Computed values

According to HSE06 on r2SCAN geometries, an O atom (neighbours Ga at 1.84 Å (which has 4 O), Ga at 1.85 Å (4 O), Ga at 2.14 Å (3 O); 3.83 Å from the defect) at an O vacancy holding one H (charge 0; as H on metal; the missing O was bonded to 2 Ga and 1 Zn; nearest metals Ga at 1.8 Å, Zn at 2.0 Å, Ga at 2.4 Å, Ga at 2.6 Å and Zn at 3.2 Å) in amorphous gallium zinc oxide with an atomic Ga:Zn ratio of 2:1 (remark: not checked against measurements; a learned potential made the glass; it may ionize in a larger cell; this form is never the stable one in HSE06) has a ¹⁷O isotropic hyperfine coupling constant of -103 MHz, a smallest-magnitude principal component of the oxygen-17 hyperfine interaction of -94.0 MHz, an intermediate-magnitude principal value of the ¹⁷O hyperfine tensor of -95.0 MHz and a largest-magnitude principal component of the oxygen-17 hyperfine interaction of -119 MHz.
According to rev-vdW-DF2 on r2SCAN+rVV10 geometries, the reaction Si-O + HBr → Si-Br + H-O of one molecule with one Si-O bond in amorphous SiOCN with 11% H (modelled as Si40O40N18C10H14) (at one 1.63 Å bond picked for a low transition state, with the attacked Si bonded to 4 O, and the leaving O to 2 Si at an angle of 156° to the bond) (remark: not checked against measurements; the glass is a bond-switching model) has a pre-reaction complex (PRC) formation energy from the free gas molecule and the empty glass host of -0.60 eV.
At the r2SCAN+rVV10 level, a Rh monomer on bare IrO<sub>2</sub>(110) (no chemical reaction with the support) (remark: this method missed its lab check; the thin slab distorts) shows an energy gain on adsorption of an isolated atom, E(slab) + E(free atom) − E(adatom/slab) of 3.96 eV.
According to HSE06 ΔSCF on r2SCAN+rVV10 geometries, an N atom (in C4H13N2Si; bonded to 2 C and Si; one of 2 alike) of the adsorbed product of the step Ge-H* + SiH(NMe2)3 → Ge-SiH(NMe2)2* + HNMe2 on Ge(100)-(2×1):H with H–Ge–Ge–H dimers (at a coverage of 0.78/nm²) (remark: its lab check passed, but had no case like this; the product may have lower forms) has a N 1s BE (vs. E<sub>vac</sub> of the adsorbate-free surface, one-point calibration to experiment) of 402.89 eV.
At the LDA on r2SCAN+rVV10 geometries level, a shorted capacitor of polar (Pca21) Hf0.5Zr0.5O2 (111) between Ru(0001) electrodes (6 cation planes thick, ordered alloy, hcp Ru strained to fit the film, abrupt single-domain model, polarization counted from cubic fluorite, with V in place of all the outermost cations and 1/2 O added for each outermost cation at its top interface, at the top electrode) (remark: the same calculation in r2SCAN+rVV10 missed its lab check; sensitive to spin; includes any change in the interface's bonding) shows a Φ<sub>n</sub>(P away from electrode) − Φ<sub>n</sub>(P toward electrode) of -0.55 eV.
At the PBEsol on r2SCAN geometries level, the recoil ejection of H2O from the surface of (101) surface of α-cristobalite SiO<sub>2</sub> bearing 4.9 single silanols per nm², with 0.6 HCl per nm² added (0 K, 1.63 nm² cell, kick of H<sub>2</sub>O as one unit along the outward surface normal, not covalently bound, O 0.34 Å beneath the topmost atom) (remark: not checked against measurements) shows a neutral H<sub>2</sub>O removal energy at frozen geometry of 0.73 eV.
At the PBEsol ΔSCF on r2SCAN+rVV10 geometries level, a C atom (bonded to O and 2 C; one of 2 alike) of intact adsorbed acetylacetone (enol) on (001)-oriented monoclinic HfO<sub>2</sub> after surface hydroxylation (7.6 × 10¹⁴ OH/cm² in bridging sites) (at a coverage of 0.95/nm²) (remark: not checked against measurements; at best metastable, as a reacted form is lower; less sure, as electrons probably drifted into a level that the hole pulls down) shows a carbon 1s core-level binding-energy shift relative to C bonded to O and 2 C in gaseous Hacac, C-O 1.25 Å, C-C 1.43 to 1.50 Å of -0.47 eV.
At the DFT (r2SCAN) level, heavily doped Si (Fd-3m) with V substituting for 0.781% of the host atoms (3.9×10²⁰ cm⁻³) (periodic charge-neutral doping, pristine r2SCAN lattice constants, SOC not included) (remark: not checked against measurements; its carriers are neither clearly free nor bound) shows a percentage contribution of vanadium to the conduction band minimum (CBM) of 4.4 % and a CBM spin splitting (minority − majority) of -0.015 eV.